At the r2SCAN level, Ni1 Si1 (No. 62) (MnP structure type (b < a < c), uniform triaxial tension) shows a stiffness of the softest long-wavelength acoustic mode at 6% mean linear strain of 36.6 GPa.

According to r2SCAN, Al3 V1 (No. 139) (D022 structure, shear on the (001) plane in the [010] direction, remaining stresses relaxed to zero) has a lowest Christoffel eigenvalue ρv² over all propagation directions at 14% shear strain of 44.1 GPa and a lowest Christoffel eigenvalue ρv² over all propagation directions at 21% shear strain of 11.3 GPa.

According to r2SCAN, Rh1 Si1 (No. 198) (B20 structure, uniaxial tension along [100]) has a minimum acoustic wave modulus ρv_min² (5% strain in tension) of 26.0 GPa.

According to r2SCAN, Al1 Ti1 (No. 123) (L1₀ structure, shear on the (001) plane in the [110] direction, all other stress components relaxed) (remark: run without spin, though a magnetic state lies lower at the highest stress) has a lowest Christoffel eigenvalue ρv² over all propagation directions at 14% shear strain of 16.8 GPa and a lowest Christoffel eigenvalue ρv² over all propagation directions at 17.5% shear strain of 6.2 GPa.

At the r2SCAN level, Al2 Cu1 (No. 140) (C16, tension ∥ [110], all other σ<sub>ij</sub> = 0) (remark: past the first instability in r2SCAN) shows a minimum acoustic wave modulus ρv_min² (5% strain in tension) of -1.7 GPa and a minimum acoustic wave modulus ρv_min² (10% strain in tension) of -9.6 GPa.

According to r2SCAN, C1 Si1 (No. 216) (under [221] uniaxial tensile stress) has a minimum acoustic wave modulus ρv_min² (15% strain in tension) of 58.8 GPa.

According to r2SCAN, Al1 As1 (No. 216) (uniaxial deformation normal to the (111) planes, Poisson effect suppressed) has a minimum acoustic wave modulus ρv_min² (15% strain in tension) of 19.2 GPa.

At the r2SCAN level, NbAl3 (I4/mmm) (D022 structure, under a constant hydrostatic tension of 2 GPa, in tension along [001], other stresses relaxed, stress and strain counted from the hydrostatic state) (remark: past the first instability in r2SCAN) shows a minimum acoustic wave modulus ρv_min² (17.5% strain in tension) of 27.6 GPa and a minimum acoustic wave modulus ρv_min² (20% strain in tension) of -73.0 GPa.

According to r2SCAN, BAs (F-43m) (in shear on (001) along [100], other stresses relaxed) has a lowest Christoffel eigenvalue ρv² over all propagation directions at 35% shear strain of 0.2 GPa.

At the r2SCAN level, Be1 Cu1 (No. 221) (shear plane (110), shear direction [1-11], remaining stresses zero) (remark: the structure may change to another form before the highest stress) shows a lowest Christoffel eigenvalue ρv² over all propagation directions at 24.5% shear strain of 11.7 GPa.

According to PBEsol, Al1 Ni3 (No. 221) (L12, pulled along [100], free to relax laterally and in shear) (remark: past the first instability in PBEsol) has a minimum acoustic wave modulus ρv_min² (12.5% strain in tension) of -2.6 GPa, a minimum acoustic wave modulus ρv_min² (20% strain in tension) of -16.7 GPa and a minimum acoustic wave modulus ρv_min² (30% strain in tension) of -24.6 GPa.

According to r2SCAN, Al3 Ti1 (No. 139) (D022 structure, shear on the (001) plane in the [110] direction, remaining stresses relaxed to zero) (remark: past the first instability in r2SCAN) has a lowest Christoffel eigenvalue ρv² over all propagation directions at 21% shear strain of 17.2 GPa.

At the r2SCAN level, TiSi2 (P6222) (C40 structure, in shear on (0001) along [-12-10], other stresses relaxed) shows a lowest Christoffel eigenvalue ρv² over all propagation directions at 17.5% shear strain of 33.1 GPa and a lowest Christoffel eigenvalue ρv² over all propagation directions at 24.5% shear strain of 41.9 GPa.

According to r2SCAN, Si3 Ti5 (No. 193) (Mn<sub>5</sub>Si<sub>3</sub>-type phase, stretched in the [2-1-10] direction under uniaxial stress conditions) (remark: run without spin, though a magnetic state lies lower at the highest stress) has a minimum acoustic wave modulus ρv_min² (17.5% strain in tension) of 42.7 GPa.